Simulation summary

compound	case	method	remark	island binding energy per atom with respect to well-separated adatoms (> 0 if bound) [eV]	detachment energy of one atom to an isolated adatom [eV]	E_form per atom (vs. bulk metal) [eV]	cohesive energy per atom of the adsorbed cluster, including its bonding to the surface, vs. free atoms (positive = bound) [eV]	energy cost of dividing into two surface-bound clusters with 2 and 2 atoms [eV]
Mo_4 cluster adsorbed on Ru(0001)	lowest-energy structure found, unreacted with the surface	DFT-PBEsol	the same calculation in r2SCAN+rVV10 missed its lab check	0.07	0.13	0.95	6.17	0.59